Calculated properties

At the transition-state theory on rev-vdW-DF2//r²SCAN+rVV10 level, the reaction Ru(PhEt)(Et-chd) → Ru(PhEt)* + Et-chd (Ru(PhEt)(Et-chd) = (1-ethyl-1,4-cyclohexadiene)(ethylbenzene)ruthenium) at a full inhibitor layer of butylphosphonic acid (bound by BuPO3H2 + OH* → PC4H10O3* + H2O; 3.4 per nm²), less one molecule per cell, on amorphous SiO2 surface with an OH density of 4.1 nm⁻² (1.45 nm² surface unit cell, gas-phase pressure of 10 Pa) (remark: not checked against measurements; from a constrained structure, not a true saddle; one patch of a glass that a learned potential made; the constraint may raise the top; the separated products may be too high; the slab has a lower form; the true top may be higher; with estimated vibrations) shows a log10 of the net turnover frequency in s⁻¹ at 150 °C, neglecting competing reactions of -32.1, a log10 of the net turnover frequency in s⁻¹ at 250 °C, neglecting competing reactions of -26.3 and a log10 of the net turnover frequency in s⁻¹ at 350 °C, neglecting competing reactions of -22.4.

At the transition-state theory on optB88-vdW//r²SCAN+rVV10 level, the reaction HfCp(NMe2)3 → Hf(C5H5)(NMe2)2* + NMe2* (HfCp(NMe2)3 = (cyclopentadienyl)tris(dimethylamido)hafnium) at a full inhibitor layer of HCOOH (bound by HCOOH → CHO2* + ½ H2; 7.4 per nm²), less one molecule per cell, on clean W(110) (1.48 nm² surface unit cell, gas-phase pressure of 10 Pa) (remark: not checked against measurements; from a constrained structure, not a true saddle; the final products' energy is unknown; the inhibitors move aside, over an unknown barrier; with estimated vibrations) shows a log10 of the net turnover frequency in s⁻¹ at 150 °C, neglecting competing reactions of -38.9, a log10 of the net turnover frequency in s⁻¹ at 250 °C, neglecting competing reactions of -32.8 and a log10 of the net turnover frequency in s⁻¹ at 350 °C, neglecting competing reactions of -28.7.

According to transition-state theory on r²SCAN+rVV10, the reaction O-H* + Hf(NMe2)4 → O-Hf(NMe2)3* + HNMe2 (Hf(NMe2)4 = tetrakis(dimethylamido)hafnium) at a full inhibitor layer of butanethiol (bound by BuSH + OH* → C4H9S* + H2O; 3.3 per nm²), less one molecule per cell, on amorphous HfO2 with 6.7 OH per nm² (1.19 nm² cell, gas at 10 Pa) (remark: not checked against measurements; an unconfirmed saddle; one patch of a glass that a learned potential made; the separated products may be too high; with estimated vibrations) has a log10 of the net turnover frequency in s⁻¹ at 150 °C, neglecting competing reactions of 4.1, a log10 of the net turnover frequency in s⁻¹ at 250 °C, neglecting competing reactions of 3.9 and a log10 of the net turnover frequency in s⁻¹ at 350 °C, neglecting competing reactions of 2.6.

According to transition-state theory on optB88-vdW//r²SCAN+rVV10, the reaction Ru(tmm)(CO)3 → Ru(tmm)(CO)2* + CO* (Ru(tmm)(CO)3 = tricarbonyl(trimethylenemethane)ruthenium) at a full inhibitor layer of aniline (bound by aniline → C6H6N* + ½ H2; 5.4 per nm²), less one molecule per cell, on clean Cu(111) (1.48 nm² surface unit cell, gas-phase pressure of 10 Pa) (remark: not checked against measurements; a surface atom is drawn up, over an unknown barrier; from a constrained structure, not a true saddle; the final products' energy is unknown; with estimated vibrations) has a log10 of the net turnover frequency in s⁻¹ at 150 °C, neglecting competing reactions of -29.2, a log10 of the net turnover frequency in s⁻¹ at 250 °C, neglecting competing reactions of -23.8 and a log10 of the net turnover frequency in s⁻¹ at 350 °C, neglecting competing reactions of -20.0.

According to transition-state theory on r²SCAN+rVV10, the reaction Hf(MeCp)2Me(OMe) → Hf(MeCp)2(OMe)* + Me* (Hf(MeCp)2Me(OMe) = methoxo(methyl)bis(methylcyclopentadienyl)hafnium) at a full inhibitor layer of butanethiol (bound by BuSH → C4H9S* + ½ H2; 5.7 per nm²) on clean Ru(0001) (1.57 nm² surface unit cell, gas-phase pressure of 10 Pa) (remark: not checked against measurements; a surface atom is drawn up, over an unknown barrier; from a constrained structure, not a true saddle; the final products' energy is unknown; the inhibitors move aside, over an unknown barrier; with estimated vibrations) has a log10 of the net turnover frequency in s⁻¹ at 150 °C, neglecting competing reactions of -74.6, a log10 of the net turnover frequency in s⁻¹ at 250 °C, neglecting competing reactions of -61.2 and a log10 of the net turnover frequency in s⁻¹ at 350 °C, neglecting competing reactions of -52.1.

According to transition-state theory on optB88-vdW//r²SCAN+rVV10, the reaction O-H* + Ru(EtCp)2 → O-Ru(EtCp)* + EtCpH (Ru(EtCp)2 = bis(ethylcyclopentadienyl)ruthenium) at a full inhibitor layer of aniline (bound by aniline + OH* → C6H6N* + H2O; 2.3 per nm²) on hydroxylated monoclinic ZrO2(-111), with 4.5 bridging OH per nm² (1.33 nm² cell, gas at 10 Pa) (remark: not checked against measurements; from a constrained structure, not a true saddle; with estimated vibrations) has a log10 of the net turnover frequency in s⁻¹ at 150 °C, neglecting competing reactions of -9.4, a log10 of the net turnover frequency in s⁻¹ at 250 °C, neglecting competing reactions of -7.9 and a log10 of the net turnover frequency in s⁻¹ at 350 °C, neglecting competing reactions of -6.9.

According to transition-state theory on HSE06-D3(BJ)//r²SCAN+rVV10, the reaction [C6H13S]* + MoCl5 → Cl* + [C6H13S]MoCl4 at a full inhibitor layer of hexanethiol (bound by HexSH + OH* → C6H13S* + H2O; 4.5 per nm²), less one molecule per cell, on amorphous Al2O3 surface with an OH density of 7.2 nm⁻² (1.11 nm² surface unit cell, gas-phase pressure of 10 Pa) (remark: not checked against measurements; a higher saddle may lie on the way; from a constrained structure, not a true saddle; in the adsorbed product the ligand only bridges to the surface; one patch of a glass that a learned potential made; the products lie above the transition state; the separated products may be too high; the slab has a lower form; the top may be a constrained point on the way into the layer; with estimated vibrations) has a log10 of the net turnover frequency in s⁻¹ at 250 °C, neglecting competing reactions of 3.9, a log10 of the net turnover frequency in s⁻¹ at 400 °C, neglecting competing reactions of 2.8 and a log10 of the net turnover frequency in s⁻¹ at 550 °C, neglecting competing reactions of 1.9.

According to transition-state theory on HSE06-D3(BJ)//r²SCAN+rVV10, the reaction N-H* + Ru(EtCp)2 → N-Ru(EtCp)* + EtCpH (Ru(EtCp)2 = bis(ethylcyclopentadienyl)ruthenium) at a full inhibitor layer of butyltrihydroxysilane (bound by Si(nBu)(OH)3 + NH2* → SiC4H11O3* + NH3; 3.4 per nm²) on amorphous Si3N4 with 4.3×10¹⁴ cm⁻² NH2 and 4.3×10¹⁴ cm⁻² NH (1.16 nm² surface unit cell, gas-phase pressure of 10 Pa) (remark: not checked against measurements; from a constrained structure, not a true saddle; its edge-sharing tetrahedra may be unusually reactive; one patch of a glass that a learned potential made; the final products' energy is unknown; the slab has a lower form; with estimated vibrations) has a log10 of the net turnover frequency in s⁻¹ at 150 °C, neglecting competing reactions of -69.5, a log10 of the net turnover frequency in s⁻¹ at 250 °C, neglecting competing reactions of -56.5 and a log10 of the net turnover frequency in s⁻¹ at 350 °C, neglecting competing reactions of -47.7.

At the transition-state theory on r²SCAN+rVV10 level, the reaction EtSH → C2H5S* + H* (EtSH = ethanethiol) on clean Mo(110) (1.12 nm² surface unit cell, gas-phase pressure of 10 Pa) (remark: this method missed its lab check on sticking probabilities; an upper limit; no saddle was found) shows a log10 of the net turnover frequency in s⁻¹ at 150 °C, neglecting competing reactions of 4.5, a log10 of the net turnover frequency in s⁻¹ at 250 °C, neglecting competing reactions of 4.5, a log10 of the net turnover frequency in s⁻¹ at 350 °C, neglecting competing reactions of 4.4 and a log10 of the net turnover frequency in s⁻¹ at 450 °C, neglecting competing reactions of 4.4.

At the transition-state theory on ωB97M-V//r²SCAN+rVV10 level, the reaction O-[C3H9Si]* + MoO2Cl2 → O-MoOCl2(O[C3H9Si])* at a full inhibitor layer of (dimethylamino)trimethylsilane (bound by SiMe3(NMe2) + H* → SiC3H9* + C2H7N; 3.4 per nm²) on amorphous TiO2 surface with an OH density of 4.1 nm⁻² (1.46 nm² surface unit cell, gas-phase pressure of 10 Pa) (remark: not checked against measurements; one patch of a glass that a learned potential made; the product can fall back, so it assumes a further step that takes 1 s; with estimated vibrations) shows a log10 of the net turnover frequency in s⁻¹ at 250 °C, neglecting competing reactions of -9.8, a log10 of the net turnover frequency in s⁻¹ at 400 °C, neglecting competing reactions of -10.4 and a log10 of the net turnover frequency in s⁻¹ at 550 °C, neglecting competing reactions of -11.1.

At the transition-state theory on HSE06-D3(BJ)//r²SCAN+rVV10 level, the reaction O-[C3H9Si]* + HfCl4 → O-HfCl3* + [C3H9Si]Cl at a full inhibitor layer of (dimethylamino)trimethylsilane (bound by SiMe3(NMe2) + H* → SiC3H9* + C2H7N; 3.9 per nm²), less one molecule per cell, on amorphous Ta2O5 surface with an OH density of 4.7 nm⁻² (1.27 nm² surface unit cell, gas-phase pressure of 10 Pa) (remark: not checked against measurements; one patch of a glass that a learned potential made; the slab has a lower form; with estimated vibrations) shows a log10 of the net turnover frequency in s⁻¹ at 150 °C, neglecting competing reactions of -14.2, a log10 of the net turnover frequency in s⁻¹ at 250 °C, neglecting competing reactions of -11.6 and a log10 of the net turnover frequency in s⁻¹ at 350 °C, neglecting competing reactions of -9.8.

According to transition-state theory on rev-vdW-DF2//r²SCAN+rVV10, the reaction O-H* + Ru(tmm)(CO)3 → O-Ru(CO)3(tmm·H)* (Ru(tmm)(CO)3 = tricarbonyl(trimethylenemethane)ruthenium) at a full inhibitor layer of acetic acid (bound by AcOH + OH* → C2H3O2* + H2O; 3.4 per nm²) on amorphous WO3 with 4.1 OH/nm² (model of the native oxide on W) (1.46 nm² surface unit cell, gas-phase pressure of 10 Pa) (remark: not checked against measurements; an unconfirmed saddle; one patch of a glass that a learned potential made; the product can fall back, so it assumes a further step that takes 1 s; with estimated vibrations) has a log10 of the net turnover frequency in s⁻¹ at 150 °C, neglecting competing reactions of -22.4, a log10 of the net turnover frequency in s⁻¹ at 250 °C, neglecting competing reactions of -20.8 and a log10 of the net turnover frequency in s⁻¹ at 350 °C, neglecting competing reactions of -19.7.

At the transition-state theory on optB88-vdW//r²SCAN+rVV10 level, the reaction MoO2Br2 → MoOBr2(H)* + O* (in which its Mo-O bond parts, with what it took from the surface in brackets) on Si(100)-(2×1) with two H per dimer, one on each dimer atom (1.18 nm² surface unit cell, gas-phase pressure of 10 Pa) (remark: r2SCAN+rVV10 missed its lab check on sticking probabilities) shows a log10 of the net turnover frequency in s⁻¹ at 150 °C, neglecting competing reactions of -5.8, a log10 of the net turnover frequency in s⁻¹ at 250 °C, neglecting competing reactions of -4.9, a log10 of the net turnover frequency in s⁻¹ at 350 °C, neglecting competing reactions of -4.4 and a log10 of the net turnover frequency in s⁻¹ at 450 °C, neglecting competing reactions of -4.8.

According to transition-state theory on r²SCAN+rVV10, the reaction [C5H8O2]H* + RuO4 → [C5H8O2]ORuO2(OH)* at a full inhibitor layer of pivalic acid (bound by tBuCOOH → C5H9O2* + ½ H2; 3.9 per nm²) on bare TiN(100) surface (1.78 nm² surface unit cell, gas-phase pressure of 10 Pa) (remark: not checked against measurements; an unconfirmed saddle; each molecule is taken to wait as the bound ion; its electronic state is in doubt; the adsorbed precursor is ionized, so this holds only at about one per cell; the reference layer relaxed to a lower form; with estimated vibrations) has a log10 of the net turnover frequency in s⁻¹ at 150 °C, neglecting competing reactions of -6.7, a log10 of the net turnover frequency in s⁻¹ at 250 °C, neglecting competing reactions of -4.8 and a log10 of the net turnover frequency in s⁻¹ at 350 °C, neglecting competing reactions of -4.3.